r2SCAN on HSE06 geometries gives a Pd atom occupying a Zn lattice site (Pd_Zn) in zinc oxide (charge +1, spin 3/2, about C3v symmetry, nucleus: Zn with 4 O at 1.95 to 2.02 Å, 3.24 Å from the atom with the most spin, mean of 3 alike) a ⁶⁷Zn quadrupolar coupling constant C_Q of 12.4 MHz and a Voronoi spin population of the atom of 0.005 electrons.